First-principles data

HSE06 gives rhenium at the hafnium position in m-hafnium dioxide (total magnetic moment 2 μB for q = +1 and 3 μB for q = 0) (remark: a lower electronic state was found; the host also self-traps holes; such energies were too low in their lab check) an Eem for hole capture at q = 0 (vertical, if radiative) of 1.52 eV and a vertical photoionization energy for hole emission from charge state +1 of 4.64 eV.